DFT results

[r²SCAN+rVV10] triclinic C2H8Li2N10O3 [#2]: elastic stiffness C11 = 35.9 GPa, elastic stiffness C12 = 24.7 GPa, elastic stiffness C13 = 26.1 GPa, elastic stiffness C22 = 46.3 GPa, elastic stiffness C23 = 29.6 GPa, elastic stiffness C33 = 69.1 GPa
[r²SCAN] rhombohedral Y2GaS [#166]: elastic stiffness C11 = 129 GPa, elastic stiffness C12 = 39.0 GPa, elastic stiffness C13 = 58.2 GPa, elastic stiffness C33 = 131 GPa, elastic stiffness C44 = 70.4 GPa, elastic stiffness C14 = 30.6 GPa
[r²SCAN] orthorhombic SrGe2B2O8 [#62]: elastic stiffness C11 = 115 GPa, elastic stiffness C12 = 81.0 GPa, elastic stiffness C13 = 47.3 GPa, elastic stiffness C22 = 205 GPa, elastic stiffness C23 = 57.1 GPa, elastic stiffness C33 = 197 GPa
[r²SCAN+rVV10] monoclinic La3SbTe2 [#15]: number of electrons in occupied 5d states per La atom = 2.1, number of electrons in occupied 4f states per La atom = 0.2, occupied La 4f band center relative to the Fermi level = -2.02 eV, number of electrons in occupied 5s states per Sb atom = 1.5, occupied Sb 5s band center relative to the Fermi level = -9.38 eV, number of electrons in occupied 5p states per Sb atom = 3.7
[r²SCAN] monoclinic TlBa4Bi3O12 [#12]: imaginary part of the dielectric constant due to interband transitions at 3 eV = 2.6, imaginary part of the dielectric constant due to interband transitions at 5 eV = 3.5
[HSE] monoclinic CaCd2Br6 [#12]: computed minimum vertical gap between the valence and conduction bands = 4.28 eV, bandgap calculated with spin–orbit coupling (SOC) = 4.13 eV
[r²SCAN+rVV10] orthorhombic TlEuBr3 [#63]: nearest-neighbour Eu–Br distance = 2.97 Å, nearest-neighbour Tl–Br distance = 3.26 Å
[r²SCAN+rVV10] monoclinic Ag5SbTe6 [#12]: occupied Te 5s band center relative to the Fermi level = -11.36 eV, number of electrons in occupied 5p states per Te atom = 4.5, occupied Te 5p band center relative to the Fermi level = -2.91 eV
[r²SCAN] orthorhombic La2MnRhSi4 [#38]: main component Vzz of the EFG tensor at Mn = -1.27 ×10²¹ V/m², quadrupole asymmetry parameter for manganese = 0.19, magnitude of the Mn quadrupole coupling constant = 10.1 MHz, highest NQR transition frequency for Mn = 3.01 MHz, main component Vzz of the EFG tensor at Rh = 1.44 ×10²¹ V/m², quadrupole asymmetry parameter for rhodium = 0.49
[r²SCAN] orthorhombic Pd5Au6Zn [#71]: Fermi-level DOS including spin-orbit effects = 0.31 per eV per atom
[r²SCAN] tetragonal Ba2Pd4SnGe3 [#115]: ε1 at 633 nm = -11, imaginary part of the relative permittivity at 633 nm = 12
[r²SCAN] orthorhombic Ti5NbAl6 [#71]: atomic volume = 16.2 Å^3/atom